Calculated properties

formula & system & method & remark & result \\
\hline
SiO2 on Si(001) (model 2) & Si atom (bonded to 3 O at 1.60 to 1.65 Å and 1 Si at 2.37 Å; bonded to the added O; 0.6 Å into the Si from the interface) at a regular Si-Si bond with added H and OH (charge 0; 0.6 Å into the Si from the interface) in a stack & r2SCAN ΔSCF on HSE06 geometries & atoms' shifts narrowly missed their lab check; one small model of the interface; the frozen core made Si's shifts 12% too large in test molecules & core-level Si 2p binding-energy shift (relative to the mean line inside the Si without the defect) 2.39 eV \\
single Pt-for-W substitution 5.1 Å under the terminating Si plane of tetragonal WSi$_{2}$(112) & - & RPBE on rescaled rev-vdW-DF2 geometries & the same calculation in rev-vdW-DF2 missed its lab check on pure metals & substitution energy (Pt taken from solid Pt, W returned to solid W) 0.97 eV \\
CH$_{3}$CHO* → CH$_{3}$CO* + H* on Rh(111) & - & harmonic transition-state theory on RPBE//rev-vdW-DF2 & the saddle is mainly another motion than the bond's breaking & log10 of the forward rate constant in s⁻¹ (200 °C) 12.5; log10 of the forward rate constant in s⁻¹ (300 °C) 12.7; log10 of the forward rate constant in s⁻¹ (400 °C) 12.9; log10 of the backward rate constant in s⁻¹ (300 °C, per site at unit coverages) 4.2; log10 of the reaction probability per collision from the gas (300 °C) -5.8 \\
β-trisilicon tetranitride & Ag$_{i}$, at the global minimum of its migration energy profile & r2SCAN meta-GGA & not checked against measurements & relaxation volume (charge +1, Fermi level at the valence band top) 4.1 Å³; relaxation volume (charge +1, Fermi level at the conduction band bottom) 6.5 Å³ \\
isolated Mo adatom on W(110) with 25% Sn in the top layer & - & r2SCAN+rVV10 & this method missed its lab check on metal adatoms; the added element's arrangement is assumed & adsorption energy from the free atom (negative if bound) -4.314 eV \\
Ge-doped, O-deficient polar orthorhombic Pca2_1 ZrO$_{2}$ with Ge on 3.12% of cation sites and uncompensated vacancies on 1.56% of O sites & zero stress, single Zr$_{31}$GeO$_{63}$ SQS, single domain, axis 1 ∥ long axis, axis 3 ∥ P (fluorite reference) & DFT-LDA & not checked against measurements & piezoelectric constant d33 -3.7 pm/V; piezoelectric constant d31 -0.6 pm/V; piezoelectric constant d32 -3.4 pm/V; piezoelectric constant d15 -4.1 pm/V; piezoelectric constant d24 9.2 pm/V; piezoelectric constant d33,f of a clamped film (along c) -5.08 pm/V \\
α-cristobalite SiO2(101) with 4.9 single silanols per nm² & N atom (bonded to 2 C and Ga) of intact adsorbed Ga(NMe2)3, coverage 0.61 per nm² & HSE06 ΔSCF on r2SCAN+rVV10 geometries & not checked against measurements; at best metastable, as a reacted form is lower & core-level N 1s binding-energy shift (relative to N bonded to 2 C and Ga in gaseous Ga(NMe2)3) 0.13 eV \\
reaction CO* → C* + O* on Al-terminated θ-CuAl2(001) & - & rev-vdW-DF2 & this method missed its lab check & activation barrier from the adsorbed reactant 0.38 eV; energy of the transition state relative to the gas-phase reactant -0.44 eV \\